Simulation summary

the cleavage of the Ta–O bond by aqueous H₂PO₄⁻ in the TaO(OH)₂-OTaO(OH)₂ cluster model of Ta₂O₅ (3 further explicit waters, etchant at 1 mol/L, a path on which the metal first binds the new group) was studied in ωB97M-V/SMD//B3LYP-D4 (remark: this method missed its lab check; includes the metal's uptake of water; the metal may hold too few waters; forms with a further bridge, which can be much lower, were left out), where its ΔEel(separated reactants → product complex) equals -155.1 kJ/mol.
HF₂⁻-mediated Si–Ge bond breaking with NH₄⁺ participation in the SiGe model compound SiH₂(OH)-GeH₃ in water (3 further explicit waters, etchant at 1 mol/L, its parts already together, associative path) was studied in ωB97M-V/SMD//B3LYP-D4 (remark: this method missed its lab check), where its ΔEel(separated reactants → product complex) equals -153.6 kJ/mol.
Within ωB97M-V/SMD//B3LYP-D4, the aqueous cleavage of the Si-N bond of Si(OH)3-NHSiH3 (a cluster model of silicon nitride) by HF2⁻ (4 further explicit waters, etchant at 1 mol/L, associative path) (remark: this method missed its lab check) is found to have a ΔEel(separated reactants → product complex) of -95.5 kJ/mol.
Si-Si bond cleavage in SiF₃-SiH(SiH₃)₂ (a cluster model of silicon) by F⁻ in aqueous solution (3 further explicit waters, etchant at 1 mol/L, associative path) was studied in ωB97M-V/SMD//B3LYP-D4 (remark: this method missed its lab check), where its ΔEel(separated reactants → product complex) equals -197.9 kJ/mol.
F⁻-induced Si–N bond scission in Si(NH₂)₂(OH)-NHSiH₃ (a cluster representing silicon nitride) in water (4 further explicit waters, etchant at 1 mol/L, associative path) was studied in ωB97M-V/SMD//B3LYP-D4 (remark: this method missed its lab check), where its ΔEel(separated reactants → product complex) equals -64.3 kJ/mol.
the aqueous Si-Si cleavage reaction between HF and the Si(OH)₃-SiH₂F cluster model of silicon (3 further explicit waters, etchant at 1 mol/L, associative path) was studied in ωB97M-V/SMD//B3LYP-D4 (remark: this method missed its lab check), where its ΔEel(separated reactants → product complex) equals -181.0 kJ/mol.